| Formula | Symmetry | Functional | Result |
|---|---|---|---|
| Bi₂P₂Te₄I₃Br | Cm | r²SCAN+D3(BJ) | mean distance from I to its 3 nearest neighbours 3.219 Å; mean distance from Br to its 3 nearest neighbours 3.076 Å |
| Ge₄I₃Br₅ | Cm | r²SCAN+rVV10 | mean distance from I to its 3 nearest neighbours 3.001 Å; mean distance from Br to its 3 nearest neighbours 2.840 Å |
| CdSn₂I₆ | C2/m | rVV10 | mean distance from I to its 3 nearest neighbours 3.172 Å |